Simulation summary

Task: estimate the r²SCAN result for Ag₇O₁₂Pr (Im-3).
Answer: lattice constant a 7.851 Å, density 7.465 g/cm³, mean distance to the nearest neighbour 2.085 Å, shortest distance from Pr to its first shell of neighbours 2.705 Å and longest distance from Pr to its first shell of neighbours 2.705 Å

Q: What does LDA give for CoNb₃ (P4/mmm)?
A: The net moment is 0.20 μB per atom.